Computed values

Crystal	Space group	Case	observed	Method	Remark	Result
IrLa4O7	No. 12	under an applied pressure of 4 GPa	-	r²SCAN	-	atomic volume 15.0 A^3/atom
InCs2Cl5	No. 123	-	-	GGA-PBEsol	-	electron effective mass m* 0.62 mₑ
Pd3Mg5	No. 65	-	-	GGA-PBEsol	-	electronic DOS in a window of about ±0.2 eV centered on the Fermi energy 0.370 states/eV per atom
Mo	P63/mmc	-	Mo (bc cubic, Im-3m): density = 10.2 g/cm³ (293 K)	r²SCAN	-	mass density 9.949 g/cm³; average nearest-neighbor distance 2.739 Å; lattice parameter a 2.739 Å; cell parameter along the c axis 4.929 Å; minimum pair distance r_min around Mo sites 2.739 Å
In2CuAsSe2	No. 119	-	-	r²SCAN+SOC	-	formation energy -0.49 eV per atom
Ga4Zn2Au8MgLi	No. 139	-	-	MACE-MPA-0 (machine-learned potential)	-	formation energy -0.27 eV per atom
AlRu3Ni4	No. 47	biaxially strained by -1.5% in the (001) plane	-	GGA-PBEsol	-	electronic DOS in a window of about ±0.2 eV centered on the Fermi energy 1.126 states/eV per atom; E_strained − E_unstrained 5.829 meV/atom; average in-plane stress (σ_xx + σ_yy)/2 (tensile > 0) -5.334 GPa
CaLiP	P63/mmc	-	-	SCAN+rVV10	-	electron effective mass m* 0.52 mₑ
IrTe6Br3	No. 167	under uniaxial strain of +1.5% in the [0001] direction	-	GLLB-SC	-	electron effective mass m* 0.39 mₑ
Ag2SiTe3	No. 9	-	-	B1WC	-	calculated direct gap E_g,dir 1.122 eV
MnMg3N2O	No. 123	-	-	HSE	doubtful	formation energy -1.10 eV per atom
TlMg5Ag4	No. 123	(001)-plane biaxial strain: +4.5%, cell clamped out of plane	-	r²SCAN	-	average nearest-neighbor distance 2.970 Å; shortest bond length from Mg to its first coordination sphere 2.924 Å; distance from Mg to its farthest first-shell neighbor 3.439 Å